Computed values

C2H8N4O4S2 in P-1 by r2SCAN+rVV10 shifted to the HSE06 gap → direct-transition absorption onset at α = 1 × 10⁴ cm⁻¹ 4.26 eV, theoretical energy difference ΔE (absorption onset minus band gap) 0.24 eV, direct-transition absorption onset at α = 10 × 10⁴ cm⁻¹ 4.62 eV, α_dir(589 nm) 0.00 per μm, photovoltaic efficiency limit of a 0.5 μm film from direct optical transitions 0.0 %
HoBr₂Cl in C2/m, #12 by r2SCAN+rVV10 → electron effective mass 1.30 m0